First-principles data

Experimentally, In (I4/mmm) has a work function of 4.1 eV. With PBE, we obtain for a (111)-oriented surface of In (indium) (space group Im$\bar{3}$m, No. 229) (thickness t = 9.9 Å) a work function φ of 3.77 eV.